Computed values

According to HSE06, Bi4SeTe5 (space group R-3m) (-0.8% uniaxial strain along [1-100]) has a calculated smallest valence-to-conduction band gap at the same k-point of 0.718 eV.

At the HSE06 level, monoclinic LaYTa2O8 (space group C2, monoclinic) shows a calculated smallest valence-to-conduction band gap at the same k-point of 5.853 eV.

At the evGW@r2SCAN level, monoclinic Na2YBiTe4 (space group P2/m, monoclinic) (under biaxial strain of +2% in the (100) plane, other dimensions fixed) shows a calculated smallest valence-to-conduction band gap at the same k-point of 2.334 eV.

At the SCAN level, cubic MgCd3S4 (space group P-43m, cubic) shows a calculated smallest valence-to-conduction band gap at the same k-point of 2.045 eV.